Relaxed structures from a DFT study of Cd on Zn's site at the Te core of the 30° Shockley partial in ZnTe (F-43m)

They can include metastable forms and reference structures, such as a clean host or a free molecule. Learned potentials proposed many of the starting structures, and made any amorphous part.

The defect in the dipole's cell (CdTe288Zn287, charge +3, net moment 1 μB), relaxed in r2SCAN:
576
Lattice="23.1802 -21.2111 1.0321 21.8721 21.2111 -1.1864 0 0 17.2967" pbc="T T T"
Te 11.881 10.143 -0.573
Zn 14.393 11.009 -0.454
Zn 29.386 11.052 -0.525
Te 29.379 13.684 -0.481
Te 16.917 6.577 -0.389
Zn 19.422 7.472 -0.35
Zn 26.929 7.523 -0.41
Te 19.407 10.123 -0.381
Te 26.904 10.16 -0.429
Zn 21.905 11.017 -0.376
Te 14.421 13.67 -0.444
Te 21.921 13.667 -0.351
Zn 16.934 14.541 -0.364
Zn 24.414 14.564 -0.38
Zn 24.527 3.984 -0.265
Te 24.453 6.623 -0.348
Te 24.461 17.213 -0.304
Zn 19.51 18.097 -0.259
Te 27.238 -0.448 -0.057
Zn 22.266 0.447 -0.083
Zn 29.672 0.507 -0.072
Zn 19.931 -3.1 0.109
Zn 27.435 -3.099 0.149
Te 17.452 -4.005 0.169
Zn 14.869 0.438 0.151
Te 32.586 -3.906 0.278
Zn 32.567 -6.596 0.371
Zn 12.491 -3.297 0.534
Zn 10.003 -6.69 0.593
Zn 35.127 -3.135 0.65
Te 9.988 -4.052 0.679
Te 40.174 -4.013 0.746
Zn 5.077 -3.09 0.825
Te 42.84 -0.457 0.915
Te 35.368 -0.448 0.947
Cd 9.974 0.589 0.915
Te 5.2 -0.433 0.961
Zn 2.732 0.476 1.029
Zn 40.372 0.454 0.964
Te 12.517 -0.672 1.187
Te 40.556 3.097 1.179
Zn 5.478 4.009 1.27
Zn 35.693 4.095 1.331
Te 10.575 3.258 1.403
Te 35.677 6.706 1.405
Zn 33.174 0.732 1.542
Zn 8.074 7.522 1.461
Te 33.183 3.29 1.597
Zn 30.651 7.571 1.611
Te 30.644 10.191 1.623
Zn 13.177 3.931 1.695
Te 13.14 6.587 1.659
Te 28.189 6.647 1.748
Te 15.65 10.124 1.718
Zn 25.65 11.032 1.741
Zn 28.135 14.552 1.699
Zn 28.229 4.017 1.823
Te 20.702 6.615 1.82
Zn 15.653 7.469 1.755
Zn 23.192 7.502 1.811
Te 23.161 10.144 1.785
Zn 18.156 11.006 1.777
Te 18.179 13.661 1.798
Te 25.649 13.674 1.772
Zn 20.682 14.551 1.818
Te 18.303 3.075 1.873
Te 25.783 3.089 1.908
Zn 20.791 3.976 1.901
Te 20.74 17.204 1.894
Zn 23.241 18.113 1.875
Te 23.508 -0.447 2.108
Te 30.97 -0.436 2.117
Zn 18.669 0.462 2.107
Zn 25.974 0.453 2.088
Te 16.242 -0.512 2.191
Te 26.143 -18.092 2.275
Zn 21.185 -17.205 2.311
Te 21.184 -3.976 2.283
Te 28.734 -3.959 2.339
Zn 23.672 -3.092 2.267
Te 21.25 -14.561 2.391
Te 28.741 -14.556 2.392
Zn 23.751 -13.671 2.37
Te 23.773 -11.022 2.396
Zn 18.786 -10.15 2.437
Zn 26.276 -10.145 2.412
Te 18.758 -7.508 2.421
Te 26.269 -7.49 2.38
Zn 21.25 -6.624 2.367
Zn 28.773 -6.624 2.431
Zn 16.255 -3.169 2.359
Zn 31.244 -3.112 2.388
Zn 16.309 -13.656 2.477
Te 16.29 -11.027 2.516
Te 31.292 -11.03 2.495
Zn 33.805 -10.171 2.604
Te 33.825 -7.496 2.558
Zn 13.798 -6.836 2.562
Te 13.838 -4.217 2.553
Zn 11.275 -10.192 2.679
Te 11.271 -7.567 2.72
Zn 36.347 -6.664 2.745
Te 36.4 -3.993 2.816
Zn 8.76 -3.178 2.878
Zn 38.936 -3.126 2.912
Te 6.275 -4.018 2.967
Te 8.716 -0.529 3.119
Te 39.101 -0.464 3.107
Zn 36.669 0.506 3.133
Zn 44.094 0.458 3.091
Te 1.522 -0.442 3.199
Zn 6.322 0.499 3.184
Te 6.733 3.115 3.435
Zn 39.356 4.014 3.356
Te 36.851 3.126 3.467
Zn 9.274 3.993 3.586
Te 9.329 6.637 3.646
Zn 34.426 7.563 3.591
Zn 31.888 4.124 3.78
Te 31.922 6.728 3.758
Zn 11.861 7.465 3.802
Te 11.88 10.134 3.754
Zn 29.387 11.051 3.801
Te 29.389 13.683 3.839
Te 14.512 3.031 3.899
Te 16.932 6.596 3.931
Zn 26.929 7.523 3.915
Te 19.412 10.132 3.944
Te 26.905 10.16 3.895
Zn 14.391 11.002 3.871
Te 14.419 13.666 3.88
Zn 24.415 14.562 3.947
Te 12.541 -0.671 4.037
Te 29.489 3.125 3.992
Zn 17.015 3.952 4.008
Te 24.453 6.624 3.976
Zn 19.434 7.484 3.975
Zn 21.909 11.02 3.95
Te 21.922 13.669 3.975
Zn 16.932 14.537 3.96
Te 24.461 17.211 4.025
Te 22.054 3.085 4.082
Zn 24.527 3.986 4.06
Zn 19.507 18.095 4.066
Te 19.819 -0.454 4.309
Te 27.241 -0.446 4.274
Zn 14.962 0.441 4.262
Zn 22.283 0.451 4.272
Zn 29.675 0.507 4.255
Te 24.941 -3.968 4.447
Zn 19.951 -3.1 4.449
Te 22.407 -18.105 4.464
Zn 24.914 -17.2 4.451
Te 24.992 -14.554 4.529
Te 22.503 -7.496 4.535
Zn 25 -6.62 4.533
Te 17.477 -4.009 4.535
Zn 27.436 -3.096 4.476
Te 17.52 -14.561 4.628
Zn 20.018 -13.672 4.562
Zn 27.502 -13.678 4.563
Te 20.025 -11.028 4.596
Te 27.534 -11.022 4.581
Zn 22.522 -10.144 4.559
Te 30.055 -7.484 4.61
Zn 17.517 -6.655 4.598
Te 32.584 -3.909 4.602
Zn 12.539 -3.314 4.642
Zn 15.051 -10.205 4.713
Zn 30.044 -10.155 4.655
Te 15.043 -7.579 4.736
Zn 32.564 -6.601 4.696
Te 12.539 -11.026 4.828
Zn 10.023 -6.713 4.904
Te 10.042 -4.082 4.96
Zn 35.125 -3.137 4.974
Te 40.172 -4.016 5.07
Zn 10.121 0.431 5.12
Zn 5.078 -3.103 5.157
Te 42.831 -0.458 5.234
Te 35.367 -0.449 5.272
Zn 40.365 0.455 5.285
Te 5.201 -0.452 5.355
Zn 2.73 0.476 5.399
Te 40.553 3.099 5.505
Zn 5.505 3.994 5.614
Te 10.615 2.989 5.689
Zn 35.692 4.094 5.657
Te 35.677 6.704 5.732
Zn 8.095 7.485 5.824
Zn 33.173 0.731 5.869
Te 33.183 3.289 5.924
Zn 30.654 7.578 5.936
Te 30.65 10.2 5.948
Zn 13.176 3.863 6.011
Te 13.13 6.536 5.976
Te 15.643 10.108 6.042
Zn 28.149 14.563 6.02
Zn 28.23 4.021 6.148
Te 20.701 6.61 6.145
Te 28.192 6.651 6.073
Zn 15.64 7.447 6.077
Zn 23.191 7.501 6.136
Te 23.164 10.144 6.109
Zn 18.149 10.998 6.102
Zn 25.653 11.035 6.066
Te 18.175 13.654 6.122
Te 25.659 13.679 6.094
Zn 20.677 14.546 6.143
Te 18.288 3.077 6.201
Te 25.783 3.092 6.233
Zn 20.782 3.968 6.228
Te 20.734 17.198 6.218
Zn 23.233 18.105 6.202
Te 30.97 -0.436 6.445
Zn 18.518 0.447 6.425
Zn 25.982 0.457 6.421
Te 16.04 -0.474 6.484
Te 23.519 -0.447 6.452
Te 26.158 -18.094 6.608
Zn 21.181 -17.204 6.635
Te 21.191 -3.976 6.625
Zn 23.676 -3.093 6.6
Te 21.246 -14.56 6.716
Te 28.751 -14.569 6.729
Zn 23.747 -13.669 6.693
Te 23.77 -11.02 6.721
Zn 26.272 -10.143 6.734
Te 26.267 -7.488 6.705
Zn 21.253 -6.623 6.7
Te 28.733 -3.958 6.664
Zn 16.192 -3.125 6.668
Zn 31.244 -3.113 6.713
Zn 16.312 -13.667 6.813
Te 31.298 -11.058 6.831
Zn 18.789 -10.148 6.769
Te 18.763 -7.507 6.762
Zn 28.771 -6.622 6.752
Te 16.299 -11.04 6.866
Zn 33.803 -10.177 6.93
Te 33.824 -7.501 6.881
Zn 13.76 -6.678 6.875
Te 13.732 -4.039 6.851
Zn 11.28 -10.165 7.008
Te 11.268 -7.537 7.058
Zn 36.345 -6.666 7.068
Te 36.399 -3.996 7.139
Zn 8.809 -3.152 7.133
Zn 38.935 -3.127 7.235
Te 6.313 -4.008 7.284
Te 9.019 -0.551 7.281
Te 39.101 -0.465 7.431
Zn 44.066 0.462 7.413
Te 1.481 -0.45 7.524
Zn 6.542 0.448 7.498
Zn 36.67 0.506 7.457
Zn 39.356 4.014 7.686
Te 6.791 3.077 7.764
Te 36.851 3.127 7.793
Zn 9.371 3.808 7.912
Zn 34.427 7.572 7.915
Te 9.371 6.512 7.968
Zn 31.887 4.129 8.104
Te 31.923 6.734 8.083
Zn 11.865 7.447 8.118
Te 11.879 10.119 8.072
Zn 29.386 11.052 8.124
Te 14.479 3.045 8.243
Zn 26.927 7.523 8.239
Te 26.904 10.159 8.22
Zn 14.388 10.997 8.193
Te 14.417 13.662 8.203
Te 29.383 13.683 8.167
Te 29.489 3.127 8.317
Zn 16.988 3.945 8.334
Te 16.927 6.593 8.255
Te 24.45 6.622 8.301
Zn 19.43 7.481 8.297
Te 19.413 10.13 8.267
Zn 21.91 11.02 8.273
Te 21.926 13.669 8.298
Zn 16.93 14.537 8.284
Zn 24.42 14.564 8.268
Te 24.471 17.212 8.342
Te 22.045 3.084 8.408
Zn 24.52 3.983 8.384
Zn 19.506 18.093 8.391
Te 12.247 -0.574 8.483
Te 19.757 -0.449 8.605
Te 27.241 -0.445 8.605
Zn 14.703 0.419 8.59
Zn 22.235 0.447 8.584
Zn 29.675 0.509 8.583
Te 22.404 -18.104 8.786
Zn 24.912 -17.2 8.771
Te 24.988 -14.554 8.849
Te 17.433 -3.979 8.845
Te 24.942 -3.968 8.779
Zn 19.916 -3.092 8.768
Zn 27.436 -3.095 8.802
Zn 20.019 -13.67 8.89
Zn 27.495 -13.67 8.878
Te 20.026 -11.026 8.927
Te 27.532 -11.017 8.899
Zn 22.523 -10.143 8.886
Te 22.503 -7.494 8.867
Te 30.055 -7.479 8.928
Zn 17.497 -6.625 8.918
Zn 25 -6.62 8.86
Te 32.585 -3.91 8.926
Te 17.522 -14.561 8.964
Zn 15.038 -10.154 9.027
Zn 30.042 -10.144 8.967
Te 15.012 -7.518 9.034
Zn 32.566 -6.602 9.019
Zn 12.439 -3.124 9.017
Te 12.539 -11.016 9.151
Zn 10.001 -6.671 9.236
Te 9.983 -4.044 9.308
Zn 35.126 -3.138 9.298
Te 40.17 -4.017 9.393
Zn 5.091 -3.098 9.47
Te 42.827 -0.46 9.563
Te 5.221 -0.443 9.6
Te 35.368 -0.45 9.595
Zn 40.362 0.451 9.612
Zn 2.748 0.476 9.673
Te 40.555 3.093 9.829
Zn 5.507 3.999 9.913
Zn 35.694 4.101 9.981
Te 35.677 6.713 10.057
Zn 8.097 7.489 10.083
Zn 33.177 0.736 10.192
Te 10.693 3.011 10.163
Te 33.184 3.294 10.247
Te 13.155 6.599 10.31
Zn 30.652 7.58 10.26
Te 30.648 10.202 10.272
Zn 28.144 14.571 10.343
Zn 13.176 3.949 10.355
Te 28.19 6.651 10.397
Zn 15.664 7.477 10.403
Te 15.654 10.131 10.367
Te 23.163 10.144 10.434
Zn 18.16 11.011 10.425
Zn 25.652 11.037 10.39
Te 18.181 13.664 10.445
Te 25.657 13.681 10.42
Te 18.276 3.08 10.525
Zn 28.226 4.02 10.473
Te 20.697 6.61 10.469
Zn 23.188 7.5 10.46
Zn 20.685 14.554 10.465
Te 20.743 17.205 10.54
Zn 23.245 18.113 10.52
Zn 11.145 0.385 10.62
Te 25.777 3.09 10.558
Zn 20.771 3.967 10.552
Zn 18.473 0.444 10.731
Zn 25.957 0.454 10.742
Te 15.987 -0.453 10.781
Te 23.485 -0.446 10.767
Te 30.976 -0.435 10.769
Te 26.163 -18.094 10.919
Te 21.166 -3.967 10.944
Zn 23.657 -3.09 10.921
Zn 21.183 -17.206 10.959
Te 21.25 -14.563 11.039
Te 28.752 -14.563 11.031
Zn 23.749 -13.671 11.016
Te 23.775 -11.022 11.043
Te 26.272 -7.489 11.027
Zn 21.24 -6.615 11.022
Te 28.737 -3.956 10.986
Zn 16.16 -3.093 10.991
Zn 31.248 -3.111 11.037
Zn 16.305 -13.638 11.136
Te 31.299 -11.055 11.13
Zn 18.781 -10.133 11.092
Zn 26.275 -10.143 11.056
Te 18.746 -7.49 11.081
Zn 28.773 -6.62 11.073
Te 16.284 -11.004 11.185
Zn 33.807 -10.181 11.248
Te 33.826 -7.504 11.203
Zn 13.748 -6.65 11.198
Te 13.7 -4.014 11.157
Zn 11.275 -10.16 11.328
Te 11.264 -7.531 11.371
Zn 36.346 -6.668 11.392
Te 36.399 -3.997 11.463
Zn 8.776 -3.095 11.505
Te 6.298 -3.999 11.613
Zn 38.935 -3.129 11.56
Te 8.842 -0.456 11.651
Zn 44.09 0.458 11.73
Te 39.098 -0.466 11.757
Te 1.513 -0.441 11.83
Zn 6.414 0.522 11.769
Zn 36.668 0.506 11.781
Zn 39.356 4.014 12.003
Te 6.764 3.136 12.08
Te 36.852 3.127 12.114
Zn 9.327 3.99 12.205
Zn 34.428 7.58 12.24
Te 9.343 6.636 12.275
Zn 31.889 4.131 12.428
Te 31.925 6.737 12.406
Zn 11.868 7.471 12.448
Te 11.883 10.139 12.403
Zn 29.386 11.059 12.448
Te 26.905 10.161 12.544
Zn 14.394 11.005 12.521
Te 14.421 13.668 12.529
Te 29.384 13.692 12.489
Te 14.51 3.08 12.568
Te 29.49 3.128 12.639
Te 16.936 6.613 12.584
Te 24.448 6.62 12.625
Zn 19.438 7.491 12.625
Zn 26.925 7.523 12.563
Te 19.416 10.138 12.592
Zn 21.913 11.025 12.598
Te 21.926 13.673 12.622
Zn 16.934 14.54 12.608
Zn 24.419 14.569 12.592
Te 22.036 3.082 12.732
Zn 17.008 3.972 12.668
Zn 24.513 3.979 12.709
Te 24.467 17.217 12.67
Zn 19.51 18.096 12.712
Te 12.37 -0.472 12.926
Te 19.711 -0.444 12.93
Te 27.241 -0.447 12.916
Zn 22.202 0.443 12.906
Zn 29.675 0.51 12.901
Zn 14.798 0.475 12.957
Te 22.41 -18.106 13.107
Zn 24.917 -17.201 13.088
Te 24.941 -3.97 13.092
Zn 19.894 -3.085 13.092
Zn 27.435 -3.097 13.122
Te 24.993 -14.555 13.169
Zn 20.021 -13.671 13.209
Zn 27.502 -13.674 13.193
Te 20.029 -11.027 13.239
Te 27.535 -11.019 13.219
Zn 22.525 -10.144 13.205
Te 22.505 -7.496 13.18
Te 30.057 -7.477 13.247
Zn 17.483 -6.613 13.242
Zn 25.002 -6.621 13.179
Te 17.404 -3.965 13.168
Te 32.587 -3.908 13.25
Te 17.524 -14.561 13.273
Zn 30.043 -10.144 13.274
Zn 32.568 -6.6 13.34
Zn 12.432 -3.086 13.298
Zn 15.028 -10.123 13.357
Te 14.989 -7.478 13.372
Te 12.537 -11.005 13.475
Zn 10.009 -6.677 13.55
Te 10.002 -4.044 13.614
Zn 35.128 -3.136 13.622
Te 40.174 -4.014 13.717
Zn 5.085 -3.086 13.792
Te 42.834 -0.457 13.88
Te 5.211 -0.429 13.928
Te 35.369 -0.449 13.921
Zn 10.094 0.472 13.869
Zn 40.369 0.454 13.931
Zn 2.743 0.476 14.009
Te 40.555 3.097 14.149
Zn 5.49 4.011 14.237
Zn 35.693 4.096 14.303
Te 10.548 3.062 14.391
Te 35.678 6.707 14.376
Zn 8.07 7.546 14.409
Zn 33.175 0.732 14.516
Te 33.184 3.291 14.57
Zn 13.114 3.87 14.645
Te 13.124 6.546 14.638
Zn 30.655 7.584 14.583
Te 30.651 10.207 14.595
Te 28.192 6.653 14.719
Zn 15.637 7.449 14.73
Te 15.643 10.111 14.693
Zn 25.65 11.035 14.714
Te 25.654 13.678 14.744
Zn 28.14 14.565 14.668
Zn 28.229 4.022 14.794
Te 20.698 6.607 14.795
Zn 23.188 7.499 14.786
Te 23.162 10.143 14.758
Zn 18.149 10.999 14.75
Te 18.176 13.656 14.771
Zn 20.679 14.549 14.79
Zn 23.235 18.11 14.845
Te 18.278 3.073 14.856
Te 25.781 3.091 14.878
Zn 20.774 3.964 14.883
Te 20.736 17.201 14.865
Te 23.504 -0.45 15.065
Te 30.971 -0.436 15.089
Zn 18.457 0.438 15.093
Zn 25.971 0.455 15.054
Te 26.152 -18.091 15.246
Te 21.177 -3.975 15.248
Zn 23.665 -3.094 15.237
Te 15.959 -0.456 15.191
Zn 21.184 -17.205 15.278
Zn 23.752 -13.67 15.337
Te 26.271 -7.489 15.349
Zn 21.248 -6.622 15.337
Te 28.735 -3.959 15.308
Zn 16.16 -3.1 15.337
Te 21.251 -14.562 15.36
Te 28.743 -14.551 15.363
Zn 16.31 -13.657 15.448
Te 23.775 -11.022 15.365
Zn 18.789 -10.145 15.407
Zn 26.278 -10.144 15.377
Te 18.756 -7.503 15.385
Zn 28.774 -6.624 15.395
Zn 31.246 -3.112 15.36
Te 16.296 -11.028 15.482
Te 31.291 -11.013 15.457
Te 33.827 -7.49 15.529
Zn 13.726 -6.585 15.541
Te 13.654 -3.916 15.527
Zn 33.807 -10.164 15.573
Zn 11.28 -10.151 15.655
Te 11.259 -7.517 15.702
Zn 36.349 -6.66 15.716
Te 36.402 -3.991 15.788
Zn 8.792 -3.189 15.81
Te 6.293 -4.004 15.938
Zn 38.939 -3.125 15.884
Te 8.879 -0.54 15.928
Te 39.106 -0.462 16.08
Zn 6.444 0.476 16.102
Zn 36.673 0.506 16.105
Zn 44.079 0.461 16.055
Te 1.497 -0.444 16.156
Zn 39.358 4.014 16.328
Te 6.74 3.111 16.406
Te 36.853 3.127 16.438
Zn 9.258 4.032 16.492
Te 9.323 6.67 16.584
Zn 34.427 7.565 16.559
Te 31.922 6.731 16.729
Zn 31.887 4.126 16.751
Zn 11.86 7.477 16.764
Te 14.451 3 16.897
Te 29.488 3.125 16.962
Zn 16.974 3.925 16.986
Te 22.055 3.083 17.054
Te 19.799 -0.457 17.223
Te 22.403 -18.104 17.432
Zn 24.908 -17.197 17.413
Te 24.94 -3.97 17.415
Te 24.989 -14.551 17.497
Zn 20.022 -13.673 17.533
Zn 27.496 -13.665 17.524
Te 27.533 -11.013 17.548
Zn 22.526 -10.146 17.529
Te 22.504 -7.497 17.503
Zn 25.002 -6.623 17.503
Te 17.524 -14.561 17.597
Te 20.028 -11.028 17.564
Zn 30.04 -10.137 17.615
Te 15.022 -7.545 17.638
Te 30.055 -7.472 17.578
Zn 17.508 -6.65 17.555
Zn 15.043 -10.179 17.65
Te 12.539 -11.023 17.791
